DFT results

The complex of two silicon atoms replacing two ruthenium atoms in elemental ruthenium (space group P6$_{3}$/mmc, hexagonal) (4.69 Å pair in a 96-site cell, parent sites 4.69 Å apart, 2 host atoms common to both first shells) was studied in r2SCAN meta-GGA (remark: this method missed its lab check on indium's pairs in Cu and Ag; the interaction reaches far, so further shells and periodic images may matter), where its binding energy (positive if they attract) equals 0.050 eV.
The defect pair of ruthenium and off-center fluorine, each replacing one molybdenum atom, in molybdenum (space group Im$\bar{3}$m, cubic) (108-site supercell, pair separation 3.30 Å, lattice-site separation 3.15 Å, 2 common host neighbors, F coordinated by 5 Mo) was studied in PBEsol on rescaled r2SCAN geometries (remark: the same calculation in r2SCAN missed its lab check on indium's pairs in Cu and Ag; may include binding to the vacancy beside F), where its binding energy (positive if they attract) equals 0.261 eV.